Computed values

crystal & space group & functional & polaronic electron mass [mₑ] \\
\hline
brannerite-type ZnV$_2$O$_6$ & No. 12 & r²SCAN & 9.0 \\
SrSnS$_2$ & No. 14 & r²SCAN+rVV10 and r²SCAN & 0.54 \\
CdZnO2 & Pmn21 & r²SCAN & 0.12 \\
LiDyO$_2$ & No. 62 & r²SCAN & 2.1 \\
K2CuNbSe4 & Fddd & r²SCAN+rVV10 and r²SCAN & 3.4 \\
pyrochlore Ho$_2$Ti$_2$O$_7$ & - & r²SCAN & 2.3 \\
Y$_4$N$_2$Se$_2$S & No. 12 & r²SCAN & 1.5 \\
Li5NbO5 & C2/c & r²SCAN & 2.1 \\